Computed values

[r²SCAN+rVV10] bare rutile-phase SnO2 (110) substrate, surface Sn atom (bonded to 5 O, and to Cl of the adsorbate; 1.3 Å below the adsorbate-free surface's top heavy atom) beside the adsorbed product of the step HfCl4 → HfCl3* + Cl*, adsorbate coverage of 0.78 per nm² (remark: the product may have lower forms): minimum Sn–O bond length = 2.06 Å, longest Sn-O bond distance = 2.12 Å, tin–chlorine bond distance to the adsorbate = 2.36 Å